Calculated properties

Within DFT-r2SCAN, an H atom (neighbours Ga at 1.70 Å (which has 3 O), Ga at 1.78 Å (3 O); nearest O at 2.74 and 2.77 Å) at an O vacancy holding one H (charge +1; as H on metal; the missing O was bonded to 2 Ga and 2 Zn; nearest metals Ga at 1.8 Å, Ga at 1.9 Å, Zn at 2.6 Å, Zn at 3.3 Å and Zn at 3.6 Å) in amorphous InGaZnO4 of low density (5.24 g/cm³) (remark: such values missed their lab check, which had only other elements; a learned potential made the glass) is found to have a quadrupole coupling C_Q of ²H of 0.074 MHz and a field-gradient asymmetry η of 0.16.